When Ba$_2$AgP (R$\bar{3}$m, #166) is calculated with HSE06, the electron band mass is 0.33 m₀.
We ran PBEsol on GaY$_4$N$_5$ (Imm2, #44) and found that its lowest zone-centre optic mode frequency (negative when imaginary) is 77.43 cm-1, its average electronic part of the relative permittivity is 6.894 and its long-wavelength index of refraction (isotropic average) is 2.626.